DFT results

Task: estimate the r²SCAN result for monoclinic Nb6CP2 [C2/m].
Answer: 4d orbital population per Nb atom (occupied states) 4.2, occupied Nb 4d band centre relative to EF -2.82 eV, 2p orbital population per C atom (occupied states) 3.2, occupied C 2p band centre relative to EF -4.51 eV, 3p orbital population per P atom (occupied states) 3.5 and occupied P 3p band centre relative to EF -5.00 eV

Q: What does r²SCAN give for tetragonal CoCuSb (cobalt copper antimonide) [P4/nmm]?
A: The 3d orbital population per Co atom (occupied states) is 7.9, the occupied Co 3d band centre relative to EF is -2.25 eV, the 3d orbital population per Cu atom (occupied states) is 9.7, the occupied Cu 3d band centre relative to EF is -3.14 eV, the 5s orbital population per Sb atom (occupied states) is 1.7 and the occupied Sb 5s band centre relative to EF is -9.86 eV.

Q: What does r²SCAN give for HfNbNi2Si4 [P4mm]?
A: The ΔHf is -0.60 eV atom⁻¹.

Q: What does r²SCAN give for cubic MnV4S8 (manganese vanadium sulfide) [F-43m]?
A: The average volume per atom is 18.3 Å³ per atom.